Calculated properties

RPBE//rev-vdW-DF2 run on Ru(CO)4 on O-precovered Ru(0001) (5.0 O/nm²), slab area 1.59 × 10⁻¹⁴ cm² per cell (remark: the same calculation in rev-vdW-DF2 missed its lab check on clean surfaces; a ligand is bound by another atom than usual; an adsorbed state may be short-lived; it may split as it lands; the clean surface's cell may differ in width) finished: adsorption energy relative to that on the clean surface (positive = destabilized) = 0.55 eV
RPBE//rev-vdW-DF2 run on Al(CH3CH(CH2)CH3)3 adsorbed on Al/Sc-terminated Al3Sc(111) precovered with 2.0 acac per nm², 2.03 nm² cell, acac: acetylacetonate (remark: the same calculation in rev-vdW-DF2 missed its lab check on clean surfaces; it binds differently on the clean surface) finished: adsorption energy relative to that on the clean surface (positive = destabilized) = 1.74 eV
RPBE//rev-vdW-DF2 run on hydrogen adatom on the (321) face of molybdenum with a pre-existing adlayer of 2.4 2,4-pentanedionate ligands per nm², 1.67 nm² cell, acac: acetylacetonate (remark: the same calculation in rev-vdW-DF2 missed its lab check on clean surfaces; the clean surface's cell may differ in width) finished: adsorption energy relative to that on the clean surface (positive = destabilized) = 0.07 eV
RPBE//rev-vdW-DF2 run on O atom adsorbed on Rh(211) at an O precoverage of 5.6 nm⁻², slab area 1.78 × 10⁻¹⁴ cm² per cell (remark: the same calculation in rev-vdW-DF2 missed its lab check on clean surfaces; the layer rearranges into a higher form than its reference, and a lower one may exist; the clean surface's cell may differ in width) finished: adsorption energy relative to that on the clean surface (positive = destabilized) = 0.88 eV
RPBE//rev-vdW-DF2 run on SiH3SiH2 on Si-terminated NbSi2(10-12) with 6.5 Br atoms per nm² preadsorbed, slab area 1.53 × 10⁻¹⁴ cm² per cell (remark: the same calculation in rev-vdW-DF2 missed its lab check on clean surfaces; the surface itself rearranges; the layer rearranges into a higher form than its reference, and a lower one may exist; an adsorbed state may be short-lived; the clean surface was searched harder than the layer) finished: adsorption energy relative to that on the clean surface (positive = destabilized) = 1.12 eV
optB88-vdW//rev-vdW-DF2 run on Ru(chd)(CO)3 adsorbed on Ru/Si-terminated CsCl-type RuSi(110) precovered with 12.9 Si per nm², 1.7 nm² cell, chd: 1,3-cyclohexadiene (remark: the same calculation in rev-vdW-DF2 missed its lab check on clean surfaces; the clean surface was searched harder than the layer; it binds differently on the clean surface) finished: adsorption energy relative to that on the clean surface (positive = destabilized) = 0.96 eV
r2SCAN+rVV10//rev-vdW-DF2 run on SiH2I2 adsorbed on silicon-terminated PtSi(011) (lattice axes b < a < c) with a precoverage of 5.1 F per nm², slab area 1.58 × 10⁻¹⁴ cm² per cell (remark: the same calculation in rev-vdW-DF2 missed its lab check on clean surfaces; it may split as it lands; it binds differently on the clean surface) finished: adsorption energy relative to that on the clean surface (positive = destabilized) = 0.11 eV
r2SCAN+rVV10//rev-vdW-DF2 run on SiH3N(CH3)2 adsorbed on Si-terminated tetragonal MoSi2(112) precovered with 1.8 C6H6 per nm², 1.65 nm² cell (remark: the same calculation in rev-vdW-DF2 missed its lab check on clean surfaces; an adsorbed state may be short-lived; the clean surface's cell may differ in width) finished: adsorption energy relative to that on the clean surface (positive = destabilized) = 0.51 eV